1. Cs2PtC2 in P-3m1, No. 164, calculated at 600 K: DFT (r2SCAN) wavenumber below which modes carry 50% of the heat in a polycrystal with 100 nm grains 120 cm⁻¹, wavenumber below which modes carry 90% of the heat in a polycrystal with 100 nm grains 433 cm⁻¹
2. Ag2Zn3F8 in C2/m, No. 12, holes: HSE06 + SOC (remark: The holes are so heavy that they may hop rather than move in bands, which the calculation assumes) peak τ-scaled power factor σS²/τ at room temperature 15 ×10¹⁰ W/(m K² s), peak τ-scaled power factor σS²/τ at 600 K 16 ×10¹⁰ W/(m K² s), peak τ-scaled power factor σS²/τ at 900 K 14 ×10¹⁰ W/(m K² s)